DFT results

DFT (r2SCAN) predicts that Al at a substitutional site in Ru [P6_3/mmc] (periodic simulation cell of 96 sites) has an intermediate eigenvalue of the elastic dipole tensor of 0.2 eV and a largest eigenvalue of the elastic dipole tensor of 3.9 eV.